Simulation summary

Within PET-OMat-S (machine-learned potential), AuPd3Zn4 [P4/mmm] is found to have a lowest optical phonon at the zone centre (negative if imaginary) of 45.18 cm⁻¹.

Within GGA-PBEsol, AgW5 [Cmmm] is found to have a lowest optical phonon at the zone centre (negative if imaginary) of 52.09 cm⁻¹.

ZrNbNiP [P21/m] was studied in GGA-PBEsol, where its lowest optical phonon at the zone centre (negative if imaginary) equals 130.5 cm⁻¹.

HgMgS2 [Pna2_1] was studied in PET-OMat-S (machine-learned potential), where its lowest optical phonon at the zone centre (negative if imaginary) equals 27.48 cm⁻¹.

BiSbSrZn [I4/mmm] was studied in PET-OMat-S (machine-learned potential), where its lowest optical phonon at the zone centre (negative if imaginary) equals -62.99 cm⁻¹.

Within SevenNet-l3i5 (machine-learned potential), O8SrV3 [C2/m] is found to have a lowest optical phonon at the zone centre (negative if imaginary) of 45.33 cm⁻¹.

Within PET-OMat-S (machine-learned potential), Ga4Sr3 [Immm] is found to have a lowest optical phonon at the zone centre (negative if imaginary) of 55.17 cm⁻¹.

Br3KSn [Cmcm] was studied in GGA-PBEsol, where its lowest optical phonon at the zone centre (negative if imaginary) equals 13.26 cm⁻¹.

AuRuTa [I4mm] was studied in MACE-MPA-0 (machine-learned potential), where its lowest optical phonon at the zone centre (negative if imaginary) equals 96.56 cm⁻¹.

Cu5Ge [Cmmm] was studied in PET-MAD-S 1.6 (machine-learned potential), where its lowest optical phonon at the zone centre (negative if imaginary) equals 130.6 cm⁻¹.

MoNb7 [I4/mmm] was studied in GGA-PBEsol, where its lowest optical phonon at the zone centre (negative if imaginary) equals 112.0 cm⁻¹.

LaPtGe3 [I4mm] was studied in GGA-PBEsol, where its lowest optical phonon at the zone centre (negative if imaginary) equals 78.26 cm⁻¹.

Pt3S4SeTe [R3] was studied in rVV10, where its lowest optical phonon at the zone centre (negative if imaginary) equals 98.57 cm⁻¹.

Within GGA-PBEsol, Nb6FeAs2 [P-62m] is found to have a lowest optical phonon at the zone centre (negative if imaginary) of 94.02 cm⁻¹.

AuCuSn3 [P-1] was studied in PET-OMat-S (machine-learned potential), where its lowest optical phonon at the zone centre (negative if imaginary) equals 25.10 cm⁻¹.

Within EAM (force field), AgCu9 [C2/m] is found to have a lowest optical phonon at the zone centre (negative if imaginary) of 77.49 cm⁻¹.

Within EAM (force field), AgCu5Pt4 [P4/mmm] is found to have a lowest optical phonon at the zone centre (negative if imaginary) of 36.93 cm⁻¹.

Within MACE-MPA-0 (machine-learned potential), PdNi4Cu4 [I4/mmm] is found to have a lowest optical phonon at the zone centre (negative if imaginary) of 126.6 cm⁻¹.

Within GGA-PBEsol, InAl8 [I4/mmm] is found to have a lowest optical phonon at the zone centre (negative if imaginary) of 83.58 cm⁻¹.

Ca2CdI6 [C2/m] was studied in PET-MAD-S 1.6+D3(BJ) (machine-learned potential), where its lowest optical phonon at the zone centre (negative if imaginary) equals 30.82 cm⁻¹.

CuGaV2 [P2_1/m] was studied in PET-OMat-S (machine-learned potential), where its lowest optical phonon at the zone centre (negative if imaginary) equals 70.70 cm⁻¹.

Within SevenNet-l3i5 (machine-learned potential), Sr2Au [Pnnm] is found to have a lowest optical phonon at the zone centre (negative if imaginary) of 28.94 cm⁻¹.

Within GGA-PBEsol, HfSb2 [I4/mcm] is found to have a lowest optical phonon at the zone centre (negative if imaginary) of 56.88 cm⁻¹.

Within PET-OMat-S (machine-learned potential), CoFe2MnNi2 [P4mm] is found to have a lowest optical phonon at the zone centre (negative if imaginary) of 109.6 cm⁻¹.